{"compound": "LiLa₂AuO₆", "space_group": "No. 14", "system": "element: Au", "method": "a learned potential, harmonic, on a structure that the potential relaxed and DFT didn't", "lowest Γ-point optical phonon frequency from a machine-learned potential (negative if imaginary) [cm^-1]": 81, "ML-potential frequency of the top Gamma-point phonon excluding the LO shift [cm^-1]": 635, "MLIP-predicted frequency of the softest cell-doubling mode (negative for an unstable mode) [cm^-1]": 58, "largest imaginary phonon frequency from a machine-learning potential (given as negative, 0 if none) [cm^-1]": 0, "maximum phonon frequency (machine-learning potential) [cm^-1]": 674, "average phonon frequency from a machine-learning interatomic potential [cm^-1]": 331}
{"compound": "TaAsO₅", "space_group": "No. 2", "method": "r2SCAN meta-GGA", "calculated E_gap [eV]": 2.97}
{"compound": "CdMnO₂", "space_group": "No. 122", "system": "temperature: 300, grain: 50", "method": "Boltzmann equation in PET-OMat, on a structure that the potential relaxed and DFT didn't", "isotropic average of the lattice thermal conductivity κ_l at 300 K from MLP-based BTE calculations [W/m-K]": 12.17, "phonon thermal conductivity in the direction of highest conductivity at 300 K from Boltzmann transport calculations with an ML potential [W/m-K]": 12.27, "lowest directional lattice thermal conductivity at 300 K from the Boltzmann transport equation with a machine-learning interatomic potential [W/m-K]": 11.98, "κ_ph anisotropy ratio (max/min, 300 K, MLFF + BTE)": 1.02, "orientation-averaged phonon thermal conductivity at 300 K excluding phonon-isotope scattering (BTE with MLIP force constants) [W/m-K]": 12.49, "phonon ⟨Γ/ω⟩ at 300 K (MLIP, BTE) [%]": 0.97}
{"compound": "(0 1 3) LiBa₂SrGaP₂H₂S surface", "space_group": "No. 25", "method": "r2SCAN meta-GGA", "remark": "may be polar", "γ_surf [J/m^2]": 0.56}